Computed values

Q: What does DD-PBE0 + transition-state theory with r2SCAN prefactors give for H_O (one H on an O site) in amorphous In-Ga-Zn oxide with In:Ga:Zn = 4:2:3 (averaged over sites) (remark: a learned potential made the glass; not checked against measurements; in r2SCAN it would probably ionise first at some sites)?
A: The log₁₀ Γ (Γ in s⁻¹), minimum-barrier H hop between metal sites, charge +1, T = 100 °C is -9.7, the log₁₀ Γ (Γ in s⁻¹), minimum-barrier H hop between metal sites, charge +1, T = 250 °C is -3.1 and the log₁₀ Γ (Γ in s⁻¹), minimum-barrier H hop between metal sites, charge +1, T = 400 °C is 0.5.

Task: estimate the DD-PBE0 + transition-state theory with r2SCAN prefactors result for V_O in a-In-Hf-Zn-O (In:Hf:Zn = 3:1:2) (averaged over sites) (remark: a learned potential made the glass; not checked against measurements; in r2SCAN it would probably ionise first at most sites; a larger cell would probably lower r2SCAN's barrier at most sites).
Answer: log10 k_hop(100 °C) in s⁻¹, minimum-Em vacancy jump, vacancy charge 0 -4.4, log10 k_hop(250 °C) in s⁻¹, minimum-Em vacancy jump, vacancy charge 0 0.8 and log10 k_hop(400 °C) in s⁻¹, minimum-Em vacancy jump, vacancy charge 0 3.6

Task: estimate the r2SCAN + transition-state theory result for O_i defect in amorphous In-Ga-Zn oxide, cation ratio In:Ga:Zn = 5:1:3 (averaged over sites) (remark: a learned potential made the glass; not checked against measurements; it may sooner change its charge at most sites; a lower hop is often missed).
Answer: log₁₀(k/s⁻¹) for lowest-barrier transfer of the O–O bond to a new O pair, q = 0, 100 °C -0.7, log₁₀(k/s⁻¹) for lowest-barrier transfer of the O–O bond to a new O pair, q = 0, 250 °C 3.2 and log₁₀(k/s⁻¹) for lowest-barrier transfer of the O–O bond to a new O pair, q = 0, 400 °C 5.4

Task: estimate the DD-PBE0 + transition-state theory with r2SCAN prefactors result for interstitial H in amorphous Sn-Zn oxide (Sn:Zn = 1:2) (mean over sites) (remark: a learned potential made the glass; not checked against measurements; in r2SCAN it would probably ionise first at some sites).
Answer: log₁₀ Γ (Γ in s⁻¹), minimum-barrier H hop between metal sites, charge -1, T = 100 °C 0.1, log₁₀ Γ (Γ in s⁻¹), minimum-barrier H hop between metal sites, charge -1, T = 250 °C 3.8 and log₁₀ Γ (Γ in s⁻¹), minimum-barrier H hop between metal sites, charge -1, T = 400 °C 5.9

Q: What does DD-PBE0 + transition-state theory with r2SCAN prefactors give for H_O (one H on an O site) in amorphous In-Ga-Zn oxide with In:Ga:Zn = 3:1:2 (averaged over sites) (remark: a learned potential made the glass; not checked against measurements; in r2SCAN it would probably ionise first at some sites)?
A: The log₁₀ Γ (Γ in s⁻¹), minimum-barrier H hop between metal sites, charge +1, T = 100 °C is -8.0, the log₁₀ Γ (Γ in s⁻¹), minimum-barrier H hop between metal sites, charge +1, T = 250 °C is -2.1 and the log₁₀ Γ (Γ in s⁻¹), minimum-barrier H hop between metal sites, charge +1, T = 400 °C is 1.2.

Task: estimate the HSE06 (relaxed in HSE06) + transition-state theory with r2SCAN prefactors result for interstitial molecular N2 in amorphous indium zinc oxide (In:Zn = 1:3) (mean over sites next to voids) (remark: a learned potential made the glass; not checked against measurements; a lower hop is often missed; one hop doesn't show how mobile it is).
Answer: log10 of the lowest-barrier hop rate per second for N2 migration, charge 0, at 100 °C -6.7, log10 of the lowest-barrier hop rate per second for N2 migration, charge 0, at 250 °C -1.0 and log10 of the lowest-barrier hop rate per second for N2 migration, charge 0, at 400 °C 2.1

Q: What does DD-PBE0 + transition-state theory with r2SCAN prefactors give for V_O in a-In-Ga-Mg-O (In:Ga:Mg = 1:1:1) (averaged over sites) (remark: a learned potential made the glass; not checked against measurements)?
A: The log10 k_hop(100 °C) in s⁻¹, minimum-Em vacancy jump, vacancy charge +2 is 4.3, the log10 k_hop(250 °C) in s⁻¹, minimum-Em vacancy jump, vacancy charge +2 is 6.8 and the log10 k_hop(400 °C) in s⁻¹, minimum-Em vacancy jump, vacancy charge +2 is 8.2.

Task: estimate the DD-PBE0 + transition-state theory with r2SCAN prefactors result for O_i defect in amorphous In-Ga-Zn oxide, cation ratio In:Ga:Zn = 3:2:1 (averaged over sites) (remark: a learned potential made the glass; not checked against measurements; it may sooner change its charge at most sites; a lower hop is often missed).
Answer: log₁₀(k/s⁻¹) for lowest-barrier transfer of the O–O bond to a new O pair, q = 0, 100 °C -6.8, log₁₀(k/s⁻¹) for lowest-barrier transfer of the O–O bond to a new O pair, q = 0, 250 °C -1.1 and log₁₀(k/s⁻¹) for lowest-barrier transfer of the O–O bond to a new O pair, q = 0, 400 °C 2.1

Q: What does HISS + transition-state theory with r2SCAN prefactors give for interstitial H in amorphous In-Ti oxide (In:Ti = 5:1) (mean over sites) (remark: a learned potential made the glass; not checked against measurements; only 5 of 18 sites gave a value)?
A: The log10(k/s⁻¹) for the lowest-barrier M–H → hydroxyl conversion at 100 °C, q = -1 is 0.5, the log10(k/s⁻¹) for the lowest-barrier M–H → hydroxyl conversion at 250 °C, q = -1 is 4.2 and the log10(k/s⁻¹) for the lowest-barrier M–H → hydroxyl conversion at 400 °C, q = -1 is 6.2.

Task: estimate the HSE06 + transition-state theory with r2SCAN prefactors result for the fluorine-on-oxygen substitutional defect in amorphous indium-gallium-zinc oxide (In:Ga:Zn molar ratio of 4:1:1) (averaged over sites) (remark: a learned potential made the glass; not checked against measurements; a lower hop is often missed; one hop doesn't show how mobile it is).
Answer: log10(rate/s⁻¹) of the lowest-barrier F hop to a new site, q = +1, T = 100 °C -8.8, log10(rate/s⁻¹) of the lowest-barrier F hop to a new site, q = +1, T = 250 °C -2.5 and log10(rate/s⁻¹) of the lowest-barrier F hop to a new site, q = +1, T = 400 °C 1.0

Task: estimate the DD-PBE0 + transition-state theory with r2SCAN prefactors result for O interstitial in amorphous In-Ga-O (In:Ga = 3:1) (averaged over sites) (remark: a learned potential made the glass; not checked against measurements; it may sooner change its charge at some sites; a lower hop is often missed; leaves out hops that are too fast for the theory, which lowers the mean).
Answer: log10 of the excess O²⁻ hopping rate in s⁻¹ over the lowest barrier, charge state -2, at 100 °C 1.0, log10 of the excess O²⁻ hopping rate in s⁻¹ over the lowest barrier, charge state -2, at 250 °C 4.5 and log10 of the excess O²⁻ hopping rate in s⁻¹ over the lowest barrier, charge state -2, at 400 °C 6.4

Task: estimate the HSE06 (relaxed in HSE06) + transition-state theory with r2SCAN prefactors result for an O-vacancy–H complex, i.e. one H sitting in V_O, in a-In2O3 (150 atoms per supercell) (averaged over sites) (remark: a learned potential made the glass; not checked against measurements; in r2SCAN it would probably ionise first at most sites).
Answer: log₁₀ Γ (Γ in s⁻¹), minimum-barrier H hop between metal sites, charge +1, T = 100 °C -3.6, log₁₀ Γ (Γ in s⁻¹), minimum-barrier H hop between metal sites, charge +1, T = 250 °C 1.2 and log₁₀ Γ (Γ in s⁻¹), minimum-barrier H hop between metal sites, charge +1, T = 400 °C 3.8

Task: estimate the HSE06 + transition-state theory with r2SCAN prefactors result for one F atom replacing one O atom in amorphous In-Zn oxide (In:Zn atomic ratio 5:1) (averaged over sites) (remark: a learned potential made the glass; not checked against measurements; a lower hop is often missed; one hop doesn't show how mobile it is).
Answer: log10(rate/s⁻¹) of the lowest-barrier F hop to a new site, q = +1, T = 100 °C -8.4, log10(rate/s⁻¹) of the lowest-barrier F hop to a new site, q = +1, T = 250 °C -2.4 and log10(rate/s⁻¹) of the lowest-barrier F hop to a new site, q = +1, T = 400 °C 0.9

Q: What does HSE06 + transition-state theory with r2SCAN prefactors give for V_O in a-In-Ga-Zn-O (In:Ga:Zn = 5:1:6) (averaged over sites) (remark: a learned potential made the glass; not checked against measurements; leaves out hops that are too fast for the theory, which lowers the mean)?
A: The log10 k_hop(250 °C) in s⁻¹, minimum-Em vacancy jump, vacancy charge +2 is 7.8 and the log10 k_hop(400 °C) in s⁻¹, minimum-Em vacancy jump, vacancy charge +2 is 8.9.

Q: What does HSE06 (relaxed in HSE06) + transition-state theory with r2SCAN prefactors give for a single H trapped at an O vacancy in amorphous In–Y–O with an In:Y cation ratio of 5:1 (averaged over sites) (remark: a learned potential made the glass; not checked against measurements; in r2SCAN it would probably ionise first at some sites)?
A: The log10(k/s⁻¹) for the lowest-barrier M–H → hydroxyl conversion at 100 °C, q = +1 is -1.4, the log10(k/s⁻¹) for the lowest-barrier M–H → hydroxyl conversion at 250 °C, q = +1 is 2.8 and the log10(k/s⁻¹) for the lowest-barrier M–H → hydroxyl conversion at 400 °C, q = +1 is 5.1.